Simulation summary

With r2SCAN+rVV10, we obtain for K7Pt4(CN)16·6H2O in P-1 a second-order elastic constant C24 of -0.4 GPa, a second-order elastic constant C25 of -0.9 GPa, a second-order elastic constant C26 of 1.9 GPa, a second-order elastic constant C34 of 0.4 GPa, a second-order elastic constant C35 of -0.7 GPa and a second-order elastic constant C36 of 0.7 GPa.
With DFT-r2SCAN, we obtain for OsZrAs in P-62m a reflectivity (450 nm) of 52 %, a reflectivity (550 nm) of 51 %, a reflectivity (633 nm) of 51 % and a reflectivity (650 nm) of 51 %.